* SrSn4 in C2/c, Pb substituting for Sn (11-fold site), 1 in 24: hybrid DFT (HSE06) density of states within about 0.4 eV of the Fermi level 0.411 states/eV per atom
* cubic EuPt2 in Fd-3m, point defect Ir_Pt, 1 in every 16 substituted: HSEsol (remark: doubtful) density of states within about 0.4 eV of the Fermi level 0.477 states/eV per atom
* hexagonal Hf6MnAs2 in P-62m: MS-B86bl density of states within about 0.4 eV of the Fermi level 0.732 states/eV per atom, spin polarisation near the Fermi level -0.40 %, largest spin moment on one atom 1.385 μB
* tetragonal Y2InSn2 in P4/mbm, neutral point defect v_Sn, 30-atom supercell: DFT-PBEsol density of states within about 0.4 eV of the Fermi level 0.505 states/eV per atom